According to DFT-PBEsol, scandium copper aluminum oxide (ScCu₂AlO₄) (C2/m, monoclinic) has a polycrystalline shear modulus in the Voigt-Reuss-Hill approximation of 58.70 GPa, a Young's modulus (Voigt–Reuss–Hill average) of 157.0 GPa, a polycrystalline Poisson's ratio ν (Hill average) of 0.337, a polycrystalline longitudinal sound velocity of 7.026 km s⁻¹ and a S-wave velocity of the polycrystalline material of 3.481 km s⁻¹.

At the DFT (LDA) level, PtPdTe4 (C2/m) (remark: doubtful: it includes the strain energy of another functional's geometry) shows a ΔH_f of -0.29 eV per atom.